At the r2SCAN level, a W-for-Ga substitution in GaInO4Zn (space group #10) (cation-ordered phase, lowest-total-energy configuration at each defect charge) (remark: the supercell may bias an open shell's anisotropy; not checked against measurements) shows a dE_f/dε_∥ ((001) biaxial strain, tension positive, charge state +1, E_F = E_VBM) of 24 meV/% and a dE^f/dε under [100] uniaxial tension, charge state +1, E_F = E_V of 7 meV/%.
At the r2SCAN ΔSCF on r2SCAN+rVV10 geometries level, a C atom (in C8H13HfO; bonded to 3 H and O) of the adsorbed product of the step O-H* + Hf(MeCp)2Me(OMe) → O-Hf(MeCp)Me(OMe)* + MeCpH on (101)-oriented α-cristobalite SiO2 with a single-silanol surface concentration of 4.9 × 10¹⁴ cm⁻² (coverage 0.61 × 10¹⁴ cm⁻²) (remark: not checked against measurements; the product may have lower forms) shows a core-level C 1s binding-energy shift (relative to C bonded to 3 H and O in gaseous Hf(MeCp)2Me(OMe)) of 0.18 eV, an initial-state part of the C 1s shift (relative to C bonded to 3 H and O in gaseous Hf(MeCp)2Me(OMe)) of 0.71 eV and a final-state (screening) part of the C 1s shift (relative to C bonded to 3 H and O in gaseous Hf(MeCp)2Me(OMe)) of -0.53 eV.